ligand substitution reaction [Ce(H2O)8]³⁺ + CH4N2O → [Ce(CH4N2O)(H2O)7]³⁺ + H2O in water, ligand, in any protonation state: urea by PBE0-D3(BJ)/SMD//B3LYP-D4 with 12 explicit outer waters (remark: the same calculation in ωB97M-V/SMD missed its lab check; the method's mean absolute error on like measurements is 3.3 log units) → log10 of the binding constant at 25 °C 2.0
complex formation equilibrium [Ce(H2O)8]³⁺ + C4H5NO4²⁻ ⇄ [Ce(C4H5NO4)(H2O)6]⁺ + 2 H2O in aqueous medium, ligand, in any protonation state: iminodiacetate by PBE0-D3(BJ)/SMD//B3LYP-D4 with no outer waters (remark: the same calculation in ωB97M-V/SMD missed its lab check; the method's mean absolute error on like measurements is 10.0 log units; a structure keeps a stray imaginary mode) → log10 of the binding constant at 25 °C 16.8
reaction [Ce(C2H4NO2)2(H2O)5]⁺ + C2H4NO2⁻ ⇌ [Ce(C2H4NO2)3(H2O)3] + 2 H2O in aqueous solution, ligand, in any protonation state: glycinate by PBE0-D3(BJ)/SMD//B3LYP-D4 with 12 explicit outer waters (remark: the same calculation in ωB97M-V/SMD missed its lab check; the method's mean absolute error on like measurements is 3.3 log units) → log10 of the binding constant at 25 °C 0.5
solution-phase equilibrium C5H7O2⁻ + [Ce(C5H7O2)(H2O)6]²⁺ ⇌ [Ce(C5H7O2)2(H2O)4]⁺ + 2 H2O (solvent: water), ligand, in any protonation state: acetylacetonate by ωB97M-V/SMD//B3LYP-D4 with 12 explicit outer waters (remark: this method missed its lab check; the method's mean absolute error on like measurements is 2.5 log units) → log10 of the binding constant at 25 °C 9.0, standard Gibbs energy of reaction at 25 °C -51.7 kJ/mol
reaction [Ru(C2H4NO2)2(H2O)2]⁺ + C2H4NO2⁻ ⇌ [Ru(C2H4NO2)3] + 2 H2O in aqueous solution, ligand, in any protonation state: glycinate by r²SCAN-D4/SMD//B3LYP-D4 with no outer waters (remark: the same calculation in ωB97M-V/SMD missed its lab check; the method's mean absolute error on like measurements is 10.1 log units) → log10 of the binding constant at 25 °C 19.9
the aqueous equilibrium [In(C2H8N2)2(H2O)2]³⁺ + C2H8N2 ⇌ [In(C2H8N2)3]³⁺ + 2 H2O, ligand, in any protonation state: ethylenediamine by ωB97M-V/C-PCM//B3LYP-D4 with no outer waters (remark: the same calculation in ωB97M-V/SMD missed its lab check) → log10 of the binding constant at 25 °C 17.5
reaction [Fe(H2O)6]³⁺ + C6H12NO4⁻ ⇌ [Fe(C6H12NO4)(H2O)2]²⁺ + 4 H2O in aqueous solution, ligand, in any protonation state: bicinate by PBE0-D3(BJ)/SMD//B3LYP-D4 with 12 explicit outer waters (remark: the same calculation in ωB97M-V/SMD missed its lab check; the method's mean absolute error on like measurements is 3.3 log units) → log10 of the binding constant at 25 °C 14.8
reaction [Au(NH2OH)(H2O)]⁺ + NH2OH ⇌ [Au(NH2OH)2]⁺ + H2O in aqueous solution, ligand, in any protonation state: hydroxylamine by PBE0-D3(BJ)/SMD//B3LYP-D4 with no outer waters (remark: the same calculation in ωB97M-V/SMD missed its lab check; the method's mean absolute error on like measurements is 10.0 log units) → log10 of the binding constant at 25 °C 10.2
displacement of 2 H2O from aqueous [Co(C2H8N2)(H2O)4]³⁺ by one C2H8N2 to form [Co(C2H8N2)2(H2O)2]³⁺, ligand, in any protonation state: ethylenediamine by ωB97M-V/SMD//B3LYP-D4 with 12 explicit outer waters plus a DLPNO-CCSD(T) correction found without them (remark: the same calculation in ωB97M-V/SMD missed its lab check; the method's mean absolute error on like measurements is 2.3 log units; a structure keeps a stray imaginary mode) → log10 of the binding constant at 25 °C 21.0
reaction [Ce(H2O)8]³⁺ + C9H6NO⁻ ⇌ [Ce(C9H6NO)(H2O)6]²⁺ + 2 H2O in aqueous solution, ligand, in any protonation state: 8-hydroxyquinolinate by PBE0-D3(BJ)/SMD//B3LYP-D4 with no outer waters (remark: the same calculation in ωB97M-V/SMD missed its lab check; the method's mean absolute error on like measurements is 10.0 log units) → log10 of the binding constant at 25 °C 14.5
the aqueous equilibrium [SnCl(H2O)3]⁺ + Cl⁻ ⇌ [SnCl2(H2O)] + 2 H2O by DLPNO-CCSD(T)/CBS//B3LYP-D4 plus ωB97M-V/SMD solvation with no outer waters (remark: the same calculation in ωB97M-V/SMD missed its lab check; the method's mean absolute error on like measurements is 9.5 log units) → log10 of the binding constant at 25 °C 12.3
aqueous equilibrium [Y(H2O)8]³⁺ + C2H4O7P2⁴⁻ ⇌ [Y(C2H4O7P2)(H2O)4]⁻ + 4 H2O, ligand, in any protonation state: 1-hydroxyethane-1,1-diphosphonate by ωB97M-V/C-PCM//B3LYP-D4 with no outer waters (remark: the same calculation in ωB97M-V/SMD missed its lab check) → log10 of the binding constant at 25 °C 53.9